Calculated properties

1. Sc$_3$VFe$_8$ (R3m): r²SCAN average partial charge on scandium by Bader partitioning 1.44 e, average partial charge on vanadium by Bader partitioning 0.69 e, average partial charge on iron by Bader partitioning -0.63 e